crystal, space group, system, functional, remark, result
wurtzite gallium(III) nitride, -, "Fe-Li pair (Fe_{Ga}–Li_{Ga}), charge -2, Cs symmetry, local vibrational mode: the 2nd highest of 9, mostly of atoms other than the defect's Li", RPBE at r2SCAN's lattice, may lie within the host's longitudinal optical band, harmonic vibrational frequency 730 cm^-1
H-terminated Si(100)-(2×1) (one H per dimer atom), -, "Mn atom (in C7H9Mn; bonded to 5 C, and to Si of the surface) of the adsorbed product of the step Si-H* + Mn(EtCp)2 → Si-Mn(EtCp)* + EtCpH, coverage 0.85 per nm²", r2SCAN ΔSCF on r2SCAN+rVV10 geometries, "its lab check passed, but had no case like this; its calibration, in a metal, may not carry over; the product may have lower forms; less sure, as electrons probably drifted into a level that the hole pulls down; about the mean of a spin-split line; less sure for a transition metal in a compound", "Mn 2p3/2 BE (vs. E_vac of the adsorbate-free surface, one-point calibration to experiment) 645.40 eV"
wurtzite ZnO, P63mc, "Pt on Zn's site, net spin 1 μB at charge +1 and 0 μB at charge 0", r2SCAN + one-dimensional multiphonon theory with HSE06 coupling, "the spin is unsure; from an extrapolated curve; such values missed their lab check badly, and real capture can be far faster", "hole capture cross-section σp at 300 K via direct multiphonon emission, defect charge q = 0 before capture 1.2e-16 cm²"
clean Ru(0001), -, "W atom (bonded to 4 N, and to Ru of the surface) of intact adsorbed W(NtBu)2(NMe2)2, coverage 0.63 per nm²", r2SCAN ΔSCF on r2SCAN+rVV10 geometries, "not checked against measurements; partly dissociated, with a bond stretched by over 18%; at best metastable, as a reacted form is lower; less sure for a transition metal in a compound", "core-level W 4f7/2 binding-energy shift (relative to W bonded to 4 N in gaseous W(NtBu)2(NMe2)2, after adding the adsorbate-free surface's work function) -0.80 eV; initial-state part of the W 4f7/2 shift (relative to W bonded to 4 N in gaseous W(NtBu)2(NMe2)2, after adding the adsorbate-free surface's work function) 1.88 eV; final-state (screening) part of the W 4f7/2 shift (relative to W bonded to 4 N in gaseous W(NtBu)2(NMe2)2, after adding the adsorbate-free surface's work function) -2.68 eV"
clean Cu(110), -, "ordered monolayer of the thiol C10H5F17S (R-SH → RS* + ½ H2, R = 1H,1H,2H,2H-perfluorodecyl)", r2SCAN+rVV10 on rev-vdW-DF2 geometries, "not checked against measurements; without the metal adatoms that real thiolates bind; a thicker slab binds a little more weakly; a small difference, which magnifies errors", ΔE_rxn per additional molecule for a coverage change from 2.79 to 3.19 nm⁻² (exothermic if negative) -2.1 eV; ΔE_rxn per additional molecule for a coverage change from 3.19 to 3.72 nm⁻² (exothermic if negative) -1.9 eV
InGaZnO4 (R3m) with Lu on 11.1% of the Zn sites (1.4×10²¹ cm⁻³), -, "crystal with Ga and Zn in separate layers, periodic array of neutral dopants, at the undoped r2SCAN lattice, no spin-orbit coupling", HSE06 on r2SCAN geometries, this method missed its lab check, computed ΔEg on doping (host-like band edges) 0.019 eV
cyclo[CH(SiI)CHCHCHCH]* + * → cyclo[CH(Si)CHCHCHCH]* + I* on Ti5Si3(0001) (Si/Ti-terminated), -, -, harmonic transition-state theory on optB88-vdW//rev-vdW-DF2, "the same calculation in rev-vdW-DF2 missed its lab check on barriers; the program warned about an electronic state; no saddle, as the path falls straight to the products", "log10 of the reverse rate constant in s⁻¹ at 300 °C, per site at unit coverages 2.6"
cubic aluminium phosphide, #216, "Cd_Al at the P core of the 30° Shockley partial dislocation, Burgers vector 1/6⟨112⟩, line along ⟨110⟩, glide plane (111), core structure: glide set, with its core atoms paired along the line, one defect per 15.5 Å of line", DFT-r2SCAN, "this method missed its lab check in Si; includes the potential of a charged line, which depends on the cell", "defect–dislocation binding energy at EF = EV + 1.04 eV, positive for attraction 0.63 eV; defect–dislocation binding energy at EF = EV + 1.38 eV, positive for attraction 0.63 eV"
chlorine incorporated in place of oxygen in an amorphous In-Zn-O network (In-to-Zn ratio of 1 to 1), -, "at an O site originally bonded to In at 2.10 Å, In at 2.14 Å, In at 2.17 Å, In at 2.18 Å", DD-PBE0, a learned potential made the glass; not checked against measurements; one site in one model, "Fermi level, counted upwards from the conduction band minimum, at which the ion takes two electrons and parts into a neutral O vacancy and a distant ion (charge +1) 0.23 eV"
bare amorphous HfO2, -, "surface Hf atom (bonded to 5 O, and to O of the adsorbate; 1.7 Å below the adsorbate-free surface's top heavy atom) beside intact adsorbed MeOH, coverage 0.84 per nm²", r2SCAN ΔSCF on r2SCAN+rVV10 geometries, "its lab check passed, but had no case like this; one small patch, and a learned potential made the glass; its calibration, in a metal, may not carry over; at best metastable, as a reacted form is lower; less sure for a transition metal in a compound", "Hf 4f7/2 BE (vs. E_vac of the adsorbate-free surface, one-point calibration to experiment) 22.32 eV"
amorphous In-Ga-Zn oxide (In:Ga:Zn = 2:3:1), -, "O atom (bonded to 2 In and 1 Ga; 2.58 Å from the defect) at an O vacancy with one H 2.0 Å away (charge -1; as H on metal; the missing O was bonded to 1 In and 2 Ga; the metals nearest to the vacant site are In at 1.5 Å, Ga at 2.0 Å, Ga at 2.6 Å, Zn at 3.3 Å and Ga at 3.4 Å)", DFT-r2SCAN, "not checked against measurements; a learned potential made the glass; it may ionize in a larger cell; metals trap two of the electrons, and in HSE06 such forms are almost never as stable as charge +1; without the cell's charged background, about 0.2 eV higher per unit of positive charge; with the core hole its sign may differ", "ΔEB(O 1s, initial state) with respect to the pristine-film O average -0.47 eV; O 1s binding energy shift in the initial-state approximation, relative to the same atom without the defect 0.20 eV"
the aqueous cleavage of the Si-O bond of SiF3-OGa(OH)2(H2O) (a cluster model of a silicate of Ga) by HF, -, "3 further explicit waters, etchant at 1 mol/L, associative path", PBE0-D3(BJ)/SMD//B3LYP-D4, "this method missed its lab check; the change with temperature is unreliable; the metal has fewer neighbors than in many solids, so may react far more easily than its film; the metal may hold too few waters; forms with a further bridge, which can be much lower, were left out", "log10 k (Eyring, per bond, k in s⁻¹, 80 °C, 1 M etchant) 7.3"
cubic boron arsenide, #216, Bi on the B site (Bi_{B}), DFT-r2SCAN, -, "shortest Bi–As bond length, q = +2 2.48 Å; Δr(Bi) from the lattice site, q = +2 0.10 Å; shortest Bi–As bond length, q = +1 2.52 Å; Δr(Bi) from the lattice site, q = +1 0.20 Å; shortest Bi–As bond length, q = 0 2.52 Å; Δr(Bi) from the lattice site, q = 0 0.43 Å"
cubic ordered Mg0.75Cd0.25Te, #215, "interstitial P (P_{i}), an ordered alloy, with the pure elements as reservoirs", r2SCAN+rVV10 with HSE06 band edges + a polaron self-interaction correction, a lower state may be missing; not checked against measurements, midgap formation energy 2.42 eV; preferred defect charge q with the electron chemical potential at mid-gap 0.00 e
Au at the Σ7 (321)[-111] STGB of bcc Mo, -, one solute atom per 0.93 nm², DFT-r2SCAN, only its sign was checked against measurements, "change in ideal work of separation per segregant atom, Rice-Wang thermodynamic model, segregant at its most favourable site on either fracture surface (negative if embrittling) -1.15 eV; solute-induced change in work of separation, with the solute at its most stable site on either fracture surface -0.20 J/m2"
hexagonal germanium oxide, -, Ni on the Ge site (Ni_{Ge}), r2SCAN with HSE06 band edges, less sure for a partly filled d or f shell; the host's gap may be too narrow; this method missed its lab check, acceptor ionization energy (0/−) 2.63 eV; Ec − ε(0/−) 2.86 eV; ε(−/2−) − Ev 5.04 eV; Ec − ε(−/2−) 0.45 eV